tetragonal ordered GaP₀.₈Sb₀.₂ [I4̄m2, No. 119]
functional: PBEsol
hole mass (harmonic mean over directions): 0.171 m_e
shear modulus (Hill average): 46.42 GPa
Young's modulus (Hill average): 115.8 GPa
elastic constant C11: 148.3 GPa
elastic constant C12: 26.71 GPa

triclinic Al₂K₂SSe₃ [P1, No. 1]
functional: PBEsol
remark: doubtful: two programs disagree under PBEsol
hole mass (harmonic mean over directions): 2.128 m_e